ZnGa2GeP4 (I-4) was studied in G0W0@r²SCAN (with r²SCAN's spin-orbit coupling added), where its theoretical least direct gap by G0W0 with spin-orbit coupling equals 1.96 eV and its theoretical excess of the least direct gap over the band gap by G0W0 with spin-orbit coupling equals 0.19 eV. Within G0W0@r²SCAN (with r²SCAN's spin-orbit coupling added), Li4Re2O9 (P-3c1) is found to have a theoretical least direct gap by G0W0 with spin-orbit coupling of 4.61 eV and a theoretical excess of the least direct gap over the band gap by G0W0 with spin-orbit coupling of 0.02 eV. Within G0W0@r²SCAN (with r²SCAN's spin-orbit coupling added), TeO$_3$ (P$\bar{3}$1c) is found to have a theoretical least direct gap by G0W0 with spin-orbit coupling of 2.89 eV and a theoretical excess of the least direct gap over the band gap by G0W0 with spin-orbit coupling of 0.00 eV. NaSi5N7 (P63mc) was studied in G0W0@r²SCAN, where its theoretical least direct gap by G0W0 with spin-orbit coupling equals 2.64 eV and its theoretical excess of the least direct gap over the band gap by G0W0 with spin-orbit coupling equals 0.06 eV. Zn4Sb2O9 (P-3c1) was studied in G0W0@r²SCAN (with r²SCAN's spin-orbit coupling added), where its theoretical least direct gap by G0W0 with spin-orbit coupling equals 3.74 eV and its theoretical excess of the least direct gap over the band gap by G0W0 with spin-orbit coupling equals 0.30 eV. Within G0W0@r²SCAN (with r²SCAN's spin-orbit coupling added), Rb$_4$Ge$_9$ (I4mm) is found to have a theoretical least direct gap by G0W0 with spin-orbit coupling of 2.28 eV and a theoretical excess of the least direct gap over the band gap by G0W0 with spin-orbit coupling of 0.33 eV. CaSnO3 (Pnma) was studied in G0W0@r²SCAN (with r²SCAN's spin-orbit coupling added), where its theoretical least direct gap by G0W0 with spin-orbit coupling equals 4.89 eV and its theoretical excess of the least direct gap over the band gap by G0W0 with spin-orbit coupling equals 0.11 eV. CsK$_2$YNb$_2$O$_8$ (P$\bar{3}$) was studied in G0W0@r²SCAN (with r²SCAN's spin-orbit coupling added), where its theoretical least direct gap by G0W0 with spin-orbit coupling equals 6.95 eV and its theoretical excess of the least direct gap over the band gap by G0W0 with spin-orbit coupling equals 0.05 eV. ordered NaBiZr$_{0.5}$Ti$_{1.5}$O$_6$ (P4) was studied in G0W0@r²SCAN (with r²SCAN's spin-orbit coupling added), where its theoretical least direct gap by G0W0 with spin-orbit coupling equals 3.77 eV and its theoretical excess of the least direct gap over the band gap by G0W0 with spin-orbit coupling equals 0.07 eV. Within G0W0@r²SCAN (with r²SCAN's spin-orbit coupling added), LiCa$_2$YHf$_3$ZrO$_{12}$ (P4$_1$) is found to have a theoretical least direct gap by G0W0 with spin-orbit coupling of 6.72 eV and a theoretical excess of the least direct gap over the band gap by G0W0 with spin-orbit coupling of 0.00 eV. Within G0W0@r²SCAN (with r²SCAN's spin-orbit coupling added), Be$_3$Ga$_8$GeSi$_2$B$_2$As$_{16}$ (P$\bar{4}$) is found to have a theoretical least direct gap by G0W0 with spin-orbit coupling of 1.65 eV and a theoretical excess of the least direct gap over the band gap by G0W0 with spin-orbit coupling of 0.00 eV. Within G0W0@r²SCAN (with r²SCAN's spin-orbit coupling added), BeZnGe$_2$As$_4$ (I$\bar{4}$) is found to have a theoretical least direct gap by G0W0 with spin-orbit coupling of 1.60 eV and a theoretical excess of the least direct gap over the band gap by G0W0 with spin-orbit coupling of 0.24 eV.